First-principles data

Within r2SCAN, the (Mg_{Hf} + Va_{O}) complex in ZrHfO₄ [Pc, #7] (-2 charge state, polar o-phase, Hf and Zr ordered on alternate (001) planes, O site with O–Hf = 2.13–2.25 Å (×2) and O–Zr = 2.13–2.26 Å (×2)) (remark: such values missed their lab check, which had only other elements) is found to have an initial-state Zr 3d core-level shift ΔEB with respect to the perfect crystal for the atom at 2.7 Å from the defect centre of -0.84 eV and an initial-state Zr 3d core-level shift ΔEB with respect to the perfect crystal for the atom at 2.9 Å from the defect centre of -0.67 eV. Pd on Zr's site in monoclinic ZrO2 [P21/c] (charge -2) was studied in r2SCAN (remark: such values missed their lab check, which had only other elements), where its initial-state Zr 3d core-level binding energy shift relative to the pristine crystal for an atom 4.1 Å from the defect center (higher value of 2 inequivalent site types at that distance) equals -0.49 eV and its initial-state Zr 3d core-level shift ΔEB with respect to the perfect crystal for the atom at 4.6 Å from the defect centre equals -0.47 eV.